DFT results

## MgTiIrCu in F-43m
DFT (r2SCAN) results
average atomic basin volume of magnesium from Bader analysis: 5.0 Å3
average atomic basin volume of titanium from Bader analysis: 9.8 Å3
average atomic basin volume of iridium from Bader analysis: 27.3 Å3
average atomic basin volume of copper from Bader analysis: 16.1 Å3

## Fr2AlTe3O12 in R-3m
DFT (r2SCAN) results
net magnetic moment μ: 0.06 μ_B/atom